Computed values

1. BaAuIn3 (I4mm), (100) surface, 7.1 Å film: v2-sregTM electron work function 3.6 eV
2. SnInCu (P4₂/mmc, no. 131), (101)-oriented surface, 7.3 Å film: r2SCAN+SOC electronic density of states near the Fermi level (within about 0.2 eV) 0.375 states/eV per atom
3. GaB₂P₃ (Cm, no. 8), As_P (site 2 of 6), 1 in 12: HSE06 calculated largest gap near EF 1.057 eV, calculated E_LUMO − E_HOMO 1.057 eV
4. BaCu2In (P63/mmc): MACE-MPA-0 (machine-learned potential) elastic constant C44 14.59 GPa, polycrystalline Poisson's ratio ν (Hill average) 0.292, polycrystalline P-wave velocity 3.188 km s⁻¹, aggregate shear-wave velocity VS 1.727 km s⁻¹, elastic-constant Debye temperature TD 194.2 K
5. AlGa₂PSb₂ (P1, no. 1), Sn_P (next to 3 Al and 1 Ga), 1 in 6: HSE06 calculated largest gap near EF 0.587 eV, calculated E_LUMO − E_HOMO 0.000 eV
6. PtSrAs (I4₁md, no. 109), Y_Sr, 1 in 10: MACE-MPA-0 (machine-learned potential) substitutional energy -0.4 eV
7. L12 TiAl3 (Pm-3m), Nb substituting for Ti, 1 in 8: r2SCAN substitutional energy 0.4 eV
8. In3PAs2 (P3m1), neutral In vacancy (site 3 of 6), 48-atom cell: PBEsol (remark: doubtful: the moment doesn't fit the electron count, so bands are partly filled on this k-mesh) total spin moment ms of the cell 0.544 Bohr magnetons, maximum site-projected spin moment 0.071 Bohr magnetons
9. Al₂Zn₃Se₆ (R3, no. 146), Sc_Al (site 1 of 2), 1 in 8: HISS calculated largest gap near EF 3.275 eV, calculated E_LUMO − E_HOMO 3.275 eV
10. CdTe (cadmium(II) telluride) (Pbca, no. 61): rVV10 calculated band gap Eg 0.6 eV [observed: CdTe (F-43m): band gap 1.56 eV (0 K)]
11. NpSeO₅, ultrathin sheet: HISS calculated E_LUMO − E_HOMO 4.712 eV, maximum site-projected spin moment 0.795 Bohr magnetons
12. Cs2LiFeCl6 (Fm-3m), (110) surface, 10.6 Å film: r2SCAN (remark: not the ground state) net magnetic moment μ 0.5 μB per atom
13. Cd₄SSe₃ (Amm2, no. 38), neutral Se_S, 32-atom cell, from the pure elements: HSE06 (remark: doubtful: it includes the strain energy of another functional's geometry) ΔEf 0.0 eV
14. TlSe-type thallium monosulfide, (100)-oriented surface, 11.5 Å film: HSE06 electron affinity (EA) 4.3 eV
15. Zn6S5Se (C2), (100) surface, 17.2 Å film: PBEsol surface energy γ 0.5 J m⁻²
16. Mo₄WNb₂ (R3m, no. 160), Cr_Mo (next to 4 Mo and 4 Nb), 1 in 16: r2SCAN+rVV10 (remark: doubtful: it includes the strain energy of another functional's geometry) substitutional energy 0.7 eV
17. IrRu₂Hf₃ (P4/mmm, no. 123), (101)-oriented surface, 9.2 Å film: rev-vdW-DF2 electronic density of states near the Fermi level (within about 0.2 eV) 0.635 states/eV per atom
18. RhNaS₂ (P-3m1, no. 164), (11-20)-oriented surface, 7.2 Å film: HSE12s (remark: doubtful: it includes the strain energy of another functional's geometry) surface energy γ 1.1 J m⁻²
19. rutile vanadium(IV) oxide (P4₂/mnm, no. 136), Ru_V, 12.5% Ru: MS-B86bl (remark: doubtful) electronic density of states near the Fermi level (within about 0.4 eV) 0.379 states/eV per atom, electron spin polarization in an energy window around EF 94.10 %, total spin moment ms of the cell 5 Bohr magnetons, maximum site-projected spin moment 1.143 Bohr magnetons
20. AlZnRhIr (F-43m, no. 216), (110)-oriented surface, 10.5 Å film: PBEsol surface energy γ 2.3 J m⁻²
21. RbCoBiCl6 (P312), (11-20) surface, 6.7 Å film: HISS calculated band gap Eg 5.0 eV
22. Sn₂Ni₄YLa (P-6m2, no. 187), (11-20)-oriented surface, 10.9 Å film: vdW-DF2 electron work function 4.2 eV
23. Ni₅Ba₆O₁₅ (R32, no. 155), Ge_Ni (site 3 of 3), 1 in 5: sX-LDA (remark: doubtful) calculated largest gap near EF 2.265 eV, calculated E_LUMO − E_HOMO 1.770 eV, total spin moment ms of the cell 2 Bohr magnetons, maximum site-projected spin moment 1.744 Bohr magnetons
24. BeSrSbH (P3m1, no. 156), (11-20)-oriented surface, 16.8 Å film: r2SCAN+D3(BJ)-ATM electron affinity (EA) 3.0 eV